Q: What does PBEsol on HSE06 geometries give for a nitrogen–carbon defect pair (NGe–CGe) in diamond-cubic germanium (at the measured lattice, charge 0, spin 1/2, about C3v symmetry, nucleus: Ge with 4 Ge at 2.44 to 2.50 Å, 3.88 Å from the atom with the most spin, mean of 6 alike) (remark: the isotropic part lacks core polarization)?
A: The isotropic ⁷³Ge hyperfine constant is -2.89 MHz and the anisotropic ⁷³Ge hyperfine coupling constant b (A∥ = a + 2b) is -0.45 MHz.